La6CoRuIn2 [Fm-3m] was studied in r2SCAN, where its real part of the dielectric constant at a wavelength of 633 nm equals -2.5 and its imaginary part of the relative permittivity at 633 nm equals 16. Within r2SCAN + spin-orbit coupling, Cu2MoSe4 [I-42m] is found to have a r²SCAN energy gap with spin-orbit interaction of 1.00 eV. UGeTe4 [Cmc21] was studied in r2SCAN+rVV10, where its electric field gradient Vzz at Ge equals -7.86 ×10²¹ V/m², its electric field gradient asymmetry η at the germanium nucleus equals 0.20, its abs(CQ) for Ge equals 37.3 MHz and its highest Ge NQR frequency equals 6.19 MHz. Pt3AgB [R-3m] was studied in r2SCAN, where its ωp equals 5.13 eV, its rms band velocity at the Fermi level equals 6.06 ×10⁵ m/s, its figure of merit ρ0λ equals 12.9 ×10⁻¹⁶ Ω m², its minimum plasma energy ħω_p equals 5.01 eV, its highest plasma frequency ωp in any direction equals 5.19 eV and its resistivity × MFP along the best axis equals 12.6 ×10⁻¹⁶ Ω m². CrRuRh6 [P4/mmm] was studied in r2SCAN, where its calculated band-gap energy equals 0.00 eV. Within r2SCAN+rVV10, Na3OsBr8 [C222] is found to have a magnetization M of 0.00 μB/atom. Within r2SCAN, La4CoAg [C2/c] is found to have a V/N of 29.7 Å³ per atom. Within r2SCAN, SrAgW2O8 [P-1] is found to have a B/G ratio of 1.91, a longitudinal speed of sound of 4.15 km/s, a shear-wave speed cs of 2.30 km/s, a mean sound speed of 2.57 km/s, a θ_Debye of 317 K and a minimum lattice thermal conductivity of 0.84 W/(m·K). Cs3SrHg2F9 [P-3m1] was studied in r2SCAN, where its energy separation between the two highest valence bands equals 0.00 eV. Within r2SCAN+rVV10, Ca2SI2 [R-3m] is found to have a formation energy of -2.07 eV/atom. Within r2SCAN, RbCu2CrS4 [Ama2] is found to have a Rb 4p electron count per atom (filled states) of 6.0, a normalized first moment of the occupied Rb 4p projected density of states about EF of -11.10 eV, a Cu 3d electron count per atom (filled states) of 9.6, a normalized first moment of the occupied Cu 3d projected density of states about EF of -2.69 eV, a Cr 3d electron count per atom (filled states) of 5.0 and a normalized first moment of the occupied Cr 3d projected density of states about EF of -3.06 eV. Sc4Cu2GaAl [R-3m] was studied in r2SCAN, where its imaginary part of the interband dielectric function at 3 eV equals 11 and its imaginary part of the interband dielectric function at 5 eV equals 9.5.